Computed values

the elementary step cyclo[C(C(CH<sub>2</sub>)(CH<sub>3</sub>))CHCHC(CH<sub>3</sub>)(O)CHCH]* + O* -> cyclo[C(C(CH)(CH<sub>3</sub>))CHCHC(CH<sub>3</sub>)(O)CHCH]* + OH* on the Ru(10-11) surface was studied in r2SCAN+rVV10//rev-vdW-DF2 (remark: not checked against measurements), where its reaction energy relative to isolated adsorbed species, without coadsorbate interactions equals 0.35 eV.

a t-HfO<sub>2</sub> (110) slab in vacuum (P42/nmc, 6 cation layers) (orientation given for a 3.6 × 3.6 × 5.2 Å bulk cell, each surface carrying 1 adsorbed NH<sub>3</sub> per 26 Å²) was studied in HSE06 on r2SCAN+rVV10 geometries (remark: not checked against measurements; the film left that phase as it relaxed, and what it became depends on the search; the bare film was held to its symmetry), where its reaction energy per NH<sub>3</sub> taken up by the bare film (negative if exothermic) equals -2.509 eV.